Crystal	Space group	System	expt.	Functional	Remark	Result
Bi<sub>7</sub>AsSe<sub>4</sub>	P3m1, no. 156	neutral As-on-Bi antisite (site 2 of 7), 36-atom host supercell, chemical potentials taken from the elemental phases	-	PET-OMAD-S (machine-learned potential)	-	formation energy E<sub>f</sub> 0.2 eV
Cd<sub>4</sub>S<sub>3</sub>Se	Pmm2, no. 25	neutral Se monovacancy, 32-atom host supercell, chemical potentials taken from the elemental phases	-	LDA	doubtful: it includes the strain energy of another functional's geometry	formation energy E<sub>f</sub> 3.0 eV
ZrO<sub>2</sub>	C2/m, no. 12	(100) surface plane, 12.6 Å thick	-	PBEsol	-	VBM depth below vacuum 7.2 eV
Ti<sub>2</sub>ZnSi	Pmmm, no. 47	-	-	AM05	-	mean density of states in a window of roughly ±0.4 eV centred on E<sub>F</sub> 0.749 states/eV per atom
AlB<sub>6</sub>N<sub>7</sub>	R3, no. 146	substitutional C impurity at the N site (site 2 of 3), 1 out of 28	-	vdW-DF-cx	-	cell spin magnetic moment 1 μB; largest atomic spin magnetic moment 0.494 μB
Zn3SSe2	P3m1	As substituting for S, 1 in 4	-	r2SCAN	-	a 3.959 Å; lattice parameter c 9.672 Å; average bond length at the dopant site (4 nearest neighbors) 2.403 Å; ΔV/V (per-atom volumes) 1.076 %
PtPdGeSi	Pmn2<sub>1</sub>, no. 31	(100) surface plane, 7.2 Å thick	-	PBE+SOC	-	work function φ 4.7 eV
AuBr	-	substitutional Te impurity at the Br site in a sheet, with 5.56% tellurium	-	PBEsol	-	thickness d from the bottommost to the topmost atom 4.443 Å; average bond length at the dopant site (2 nearest neighbors) 2.544 Å; relative change in area per atom 0.489 %
SrCu<sub>2</sub>Sb<sub>2</sub>	P4/nmm, no. 129	(110) surface plane, 4.5 Å thick	-	optB86b-vdW	-	work function φ 4.0 eV
HfTiGe2Si2	F222	Mn substituting for Ti, 1 in 6	-	r2SCAN	-	mean density of states in a window of roughly ±0.4 eV centred on E<sub>F</sub> 0.328 states/eV per atom; spin polarisation in the vicinity of the Fermi level 1.76 %; cell spin magnetic moment 2.34 μB; largest atomic spin magnetic moment 3.269 μB
GaAl<sub>2</sub>N<sub>2</sub>As	P2<sub>1</sub>, no. 4	(100) surface plane, 10.3 Å thick	-	PBE+D3(BJ)	-	VBM depth below vacuum 5.3 eV
In2PAs	P-4m2	-	-	LDA	-	a 4.182 Å; lattice parameter c 5.911 Å
rocksalt RbBr	-	-	formation enthalpy = -2.045 eV/atom (cubic, 298 K)	PBE+D3	doubtful: it includes the strain energy of another functional's geometry	heat of formation -2.3 eV atom⁻¹
AlCu	R-3m, no. 166	(10-10) surface plane, 5.6 Å thick	-	PBEsol	-	⟨d<sub>NN</sub>⟩ 2.483 Å; film thickness measured between the outermost atomic centers 4.764 Å; minimum nearest-neighbour distance 2.439 Å
CdSnPSb	R3m	(11-20) surface, 8.7 Å film	-	PBE	-	electron affinity (EA) 4.4 eV
InAlSb<sub>2</sub>	R3m, no. 160	substitutional Ge impurity at the Sb site (next to 3 Al and 1 In), 1 out of 14	-	PBEsol	-	a 4.439 Å; lattice parameter c 22.01 Å; average bond length at the dopant site (4 nearest neighbors) 2.528 Å; ΔV/V (per-atom volumes) -1.744 %